Simulation summary

[DFT (r2SCAN)] Ca3MgRh [C2/m]: reflectivity for light of wavelength 450 nm = 54 %, reflectivity for light of wavelength 550 nm = 56 %, reflectivity for light of wavelength 633 nm = 60 %, reflectivity for light of wavelength 650 nm = 61 %
[DFT (r2SCAN)] KIrPtGe2 [I-4m2]: reflectivity for light of wavelength 450 nm = 50 %, reflectivity for light of wavelength 550 nm = 43 %, reflectivity for light of wavelength 633 nm = 44 %, reflectivity for light of wavelength 650 nm = 44 %
[DFT (r2SCAN)] MgScTa2N4 [P2/m]: reflectivity for light of wavelength 450 nm = 30 %, reflectivity for light of wavelength 550 nm = 55 %, reflectivity for light of wavelength 633 nm = 64 %, reflectivity for light of wavelength 650 nm = 66 %
[DFT (r2SCAN)] MgTiIrGa [F-43m]: reflectivity for light of wavelength 450 nm = 52 %, reflectivity for light of wavelength 550 nm = 46 %, reflectivity for light of wavelength 633 nm = 62 %, reflectivity for light of wavelength 650 nm = 63 %
[DFT (r2SCAN)] Ta3C [R-3m]: reflectivity for light of wavelength 450 nm = 50 %, reflectivity for light of wavelength 550 nm = 48 %, reflectivity for light of wavelength 633 nm = 51 %, reflectivity for light of wavelength 650 nm = 52 %
[DFT (r2SCAN)] PdSbS [Pca21]: reflectivity for light of wavelength 450 nm = 44 %, reflectivity for light of wavelength 550 nm = 48 %, reflectivity for light of wavelength 633 nm = 49 %, reflectivity for light of wavelength 650 nm = 49 %
[DFT (r2SCAN)] ZrNbN2 [Pbcm]: reflectivity for light of wavelength 450 nm = 41 %, reflectivity for light of wavelength 550 nm = 38 %, reflectivity for light of wavelength 633 nm = 34 %, reflectivity for light of wavelength 650 nm = 33 %
[DFT (r2SCAN)] Ca2PdSi [P21/m]: reflectivity for light of wavelength 450 nm = 39 %, reflectivity for light of wavelength 550 nm = 50 %, reflectivity for light of wavelength 633 nm = 52 %, reflectivity for light of wavelength 650 nm = 53 %
[DFT (r2SCAN)] EuCr2As2 [I4/mmm]: reflectivity for light of wavelength 450 nm = 36 %, reflectivity for light of wavelength 550 nm = 35 %, reflectivity for light of wavelength 633 nm = 36 %, reflectivity for light of wavelength 650 nm = 38 %
[DFT (r2SCAN)] YHgPb2 [P4/mmm]: reflectivity for light of wavelength 450 nm = 64 %, reflectivity for light of wavelength 550 nm = 69 %, reflectivity for light of wavelength 633 nm = 70 %, reflectivity for light of wavelength 650 nm = 70 %
[DFT (r2SCAN)] MgRh2Sn2 [P4/mbm]: reflectivity for light of wavelength 450 nm = 43 %, reflectivity for light of wavelength 550 nm = 48 %, reflectivity for light of wavelength 633 nm = 50 %, reflectivity for light of wavelength 650 nm = 50 %
[DFT (r2SCAN)] Ba2Ir2GaSn3 [Cm]: reflectivity for light of wavelength 450 nm = 38 %, reflectivity for light of wavelength 550 nm = 40 %, reflectivity for light of wavelength 633 nm = 46 %, reflectivity for light of wavelength 650 nm = 48 %
[DFT (r2SCAN)] Y3Ru2Tl [P4/mmm]: reflectivity for light of wavelength 450 nm = 46 %, reflectivity for light of wavelength 550 nm = 44 %, reflectivity for light of wavelength 633 nm = 52 %, reflectivity for light of wavelength 650 nm = 54 %
[DFT (r2SCAN)] TiRhPtZn [F-43m]: reflectivity for light of wavelength 450 nm = 51 %, reflectivity for light of wavelength 550 nm = 42 %, reflectivity for light of wavelength 633 nm = 48 %, reflectivity for light of wavelength 650 nm = 48 %
[DFT (r2SCAN)] Zr7Pd3 [P63mc]: reflectivity for light of wavelength 450 nm = 54 %, reflectivity for light of wavelength 550 nm = 55 %, reflectivity for light of wavelength 633 nm = 59 %, reflectivity for light of wavelength 650 nm = 60 %
[DFT (r2SCAN)] Ag3Sc3SnSe8 [R-3m]: reflectivity for light of wavelength 450 nm = 33 %, reflectivity for light of wavelength 550 nm = 32 %, reflectivity for light of wavelength 633 nm = 32 %, reflectivity for light of wavelength 650 nm = 32 %
[DFT (r2SCAN)] MgCu5Ga7 [Imm2]: reflectivity for light of wavelength 450 nm = 74 %, reflectivity for light of wavelength 550 nm = 76 %, reflectivity for light of wavelength 633 nm = 77 %, reflectivity for light of wavelength 650 nm = 77 %
[DFT (r2SCAN)] V2Fe3Si [P63/mmc]: reflectivity for light of wavelength 450 nm = 57 %, reflectivity for light of wavelength 550 nm = 56 %, reflectivity for light of wavelength 633 nm = 57 %, reflectivity for light of wavelength 650 nm = 57 %
[DFT (r2SCAN)] Sc6As3TeSe2 [C2/m]: reflectivity for light of wavelength 450 nm = 33 %, reflectivity for light of wavelength 550 nm = 30 %, reflectivity for light of wavelength 633 nm = 28 %, reflectivity for light of wavelength 650 nm = 27 %
[DFT (r2SCAN)] MgZrZnAl [Pmmm]: reflectivity for light of wavelength 450 nm = 45 %, reflectivity for light of wavelength 550 nm = 51 %, reflectivity for light of wavelength 633 nm = 49 %, reflectivity for light of wavelength 650 nm = 49 %
[DFT (r2SCAN)] La2Cu7Zn2Al [P2/m]: reflectivity for light of wavelength 450 nm = 48 %, reflectivity for light of wavelength 550 nm = 54 %, reflectivity for light of wavelength 633 nm = 70 %, reflectivity for light of wavelength 650 nm = 72 %
[DFT (r2SCAN)] Nb6RuZn [Pm-3]: reflectivity for light of wavelength 450 nm = 62 %, reflectivity for light of wavelength 550 nm = 66 %, reflectivity for light of wavelength 633 nm = 70 %, reflectivity for light of wavelength 650 nm = 71 %
[DFT (r2SCAN)] TiAu6In2 [C2/m]: reflectivity for light of wavelength 450 nm = 59 %, reflectivity for light of wavelength 550 nm = 65 %, reflectivity for light of wavelength 633 nm = 66 %, reflectivity for light of wavelength 650 nm = 66 %
[DFT (r2SCAN)] VMoGaC [P-6m2]: reflectivity for light of wavelength 450 nm = 52 %, reflectivity for light of wavelength 550 nm = 47 %, reflectivity for light of wavelength 633 nm = 43 %, reflectivity for light of wavelength 650 nm = 42 %
[DFT (r2SCAN)] YScCu2 [Amm2]: reflectivity for light of wavelength 450 nm = 43 %, reflectivity for light of wavelength 550 nm = 53 %, reflectivity for light of wavelength 633 nm = 63 %, reflectivity for light of wavelength 650 nm = 64 %
[DFT (r2SCAN)] Cu3Ag [Cmcm]: reflectivity for light of wavelength 450 nm = 56 %, reflectivity for light of wavelength 550 nm = 67 %, reflectivity for light of wavelength 633 nm = 76 %, reflectivity for light of wavelength 650 nm = 79 %
[DFT (r2SCAN)] Ti2Pd9Ge [P4/mmm]: reflectivity for light of wavelength 450 nm = 62 %, reflectivity for light of wavelength 550 nm = 65 %, reflectivity for light of wavelength 633 nm = 64 %, reflectivity for light of wavelength 650 nm = 64 %
[DFT (r2SCAN)] Ca2NbIr3 [P63/mmc]: reflectivity for light of wavelength 450 nm = 52 %, reflectivity for light of wavelength 550 nm = 54 %, reflectivity for light of wavelength 633 nm = 56 %, reflectivity for light of wavelength 650 nm = 56 %
[DFT (r2SCAN)] Ca2AgSi3 [Fddd]: reflectivity for light of wavelength 450 nm = 46 %, reflectivity for light of wavelength 550 nm = 42 %, reflectivity for light of wavelength 633 nm = 39 %, reflectivity for light of wavelength 650 nm = 38 %
[DFT (r2SCAN)] Y2Pt2Zn [Immm]: reflectivity for light of wavelength 450 nm = 38 %, reflectivity for light of wavelength 550 nm = 53 %, reflectivity for light of wavelength 633 nm = 59 %, reflectivity for light of wavelength 650 nm = 60 %
[DFT (r2SCAN)] MgTi5Rh6 [Immm]: reflectivity for light of wavelength 450 nm = 47 %, reflectivity for light of wavelength 550 nm = 45 %, reflectivity for light of wavelength 633 nm = 43 %, reflectivity for light of wavelength 650 nm = 44 %
[DFT (r2SCAN)] Co3Rh2 [C2/m]: reflectivity for light of wavelength 450 nm = 64 %, reflectivity for light of wavelength 550 nm = 67 %, reflectivity for light of wavelength 633 nm = 66 %, reflectivity for light of wavelength 650 nm = 66 %